Calculated properties

Formula, Case, Theory, Remark, E_ads (negative for stable adsorption) [eV]
H2S on the (101) surface of α-cristobalite SiO2 carrying 4.9 Si–CH3 groups per nm², "intact molecule, surface coverage 0.61 nm^-2", r2SCAN+rVV10, not checked against measurements, -0.23